Calculated properties

1T-palladium ditelluride, palladium-site germanium (GePd), 1-in-9 replacement by HSE06 (remark: doubtful) -> N(E) within ~0.4 eV of EF 0.353 states/eV per atom
Ti3Se5 [P-1], neutral Ti vacancy (site 4 of 4), 32-atom cell by HISS -> N(E) within ~0.4 eV of EF 0.212 states/eV per atom
MoWGe2Si2 [Amm2] by AM05 -> N(E) within ~0.4 eV of EF 0.184 states/eV per atom
Cu2SiTe4 [I-42m], tellurium-site iodine (ITe), 3.12% I substitution by r2SCAN -> N(E) within ~0.4 eV of EF 0.598 states/eV per atom